Simulation summary

| crystal | symmetry | method | largest atomic moment [μB] | magnetisation [T] | size of the spin polarisation at Fermi level [%] | lead of parallel spins over the best other order [meV per magnetic atom] |
|---|---|---|---|---|---|---|
| FeMn3 | Pm-3n, no. 223 | r2SCAN | 3.29 | 0.00 | 0.00 | -233 |